First-principles data

- a shorted capacitor of wurtzite AlN (0001) between O-ended RuO2(100) electrodes, 8 cation planes thick, rutile RuO2 strained to fit the film, single domain: HSE06 band edges on the r²SCAN+rVV10 line-up (remark: this method missed its lab check; an electrode reconstructed; an interface reacted) n-type Schottky barrier with polarisation pointing away from the interface 3.86 eV, EC − EF at the interface that the polarisation points towards 2.39 eV, φBp at the interface where P points from the electrode into the film 1.78 eV, p-type SBH (polarization into the interface) 3.24 eV